Formula, Space group, System, Functional, Remark, Substitutional energy [eV]
tungstenite (WS2), P63/mmc, "Ta_W defect, sublattice concentration 1/8", PBE+D3(BJ), -, -0.64
Ti2NBr, P-6m2, "F_N defect, -1% biaxial strain in the (0001) plane (indexed on the ordered cell), 1 in 9", PBEsol, -, 0.01
sudburyite (PdSb), P63/mmc, "Cd_Sb defect, sublattice concentration 1/16", PET-OMAD-S (machine-learned potential), -, 0.25
Nb2WMoS8, Pmm2, "Ta_Nb defect (site 2 of 2), sublattice concentration 1/4", LDA, doubtful: it includes the strain energy of another functional's geometry, 0.04
Se, P3121, "P_Se defect, sublattice concentration 1/27", r²SCAN+rVV10, doubtful: it includes the strain energy of another functional's geometry, 0.78
NbN, I41md, "S_N defect, sublattice concentration 1/18", PET-OMat-S (machine-learned potential), -, 2.05
SnGe2Sb2Te6, Cm, "Bi_Ge defect (site 1 of 2), sublattice concentration 1/6", r²SCAN, doubtful: it includes the strain energy of another functional's geometry, 0.05
ordered Sn0.375Si0.625, P3m1, "P_Si defect (site 4 of 5), sublattice concentration 1/20", LAK, doubtful: it includes the strain energy of another functional's geometry, 0.03
TaWS2Se2, P-6m2, "Bi substituting for Se, 1 in 8", r²SCAN+D3(BJ), -, 2.37
Cd3Hg3STe5, Cm, "Au_Hg defect (site 1 of 3), sublattice concentration 1/9", PBEsol, -, 0.80
Ta, Im-3m, "Zr_Ta defect, sublattice concentration 1/32", PET-MAD-S 1.6 (machine-learned potential), -, 0.38
Y4As2S3, P-6m2, "Sr_Y defect (10-fold site), sublattice concentration 1/12", PET-OMAD-S (machine-learned potential), -, 0.85
ordered AlP0.5As0.5, R3m, "Sn_Al defect (next to 1 As and 3 P), sublattice concentration 1/14", PBE+D3, -, 1.98
NaLiC2, Imm2, "Ca substituting for Li, 1 in 8", PBE, -, 0.54
Al2SbAs, P-4m2, "Sn substituting for As, 1 in 8", PET-MAD-S 1.6 (machine-learned potential), -, 2.07
ordered Ta0.5Nb0.5C, P3m1, "Pb_Ta defect, sublattice concentration 1/9", PBEsol, -, 4.25
ordered SrSe0.5S0.5, P4/mmm, "Sb_Se defect, sublattice concentration 1/8", PBE, -, 3.74
B2 RuAl, -, "Ag_Ru defect, sublattice concentration 1/16", PET-OMat-S (machine-learned potential), -, 0.36
Cu2ZnSiSe4, I-4, "Au substituting for Zn, 1 in 4", PBEsol+D3, doubtful: it includes the strain energy of another functional's geometry, 1.80
MoRu2Al, Fm-3m, "W_Mo defect, sublattice concentration 1/8", PET-OMat-S (machine-learned potential), -, -0.07
InP, -, "Sn_In defect, sublattice concentration 1/16", SCAN, doubtful: it includes the strain energy of another functional's geometry, 1.58
BaSrTi2O6, Cm, "K_Ba defect, sublattice concentration 1/4", PBEsol, -, 4.30
Ti3O, P-31c, "N_O defect (site 1 of 2), sublattice concentration 1/12", r²SCAN+rVV10, -, 1.75
InGa2N3, P63mc, "Mg_Ga defect (site 2 of 2), sublattice concentration 1/12", optB88-vdW, doubtful: it includes the strain energy of another functional's geometry, 0.53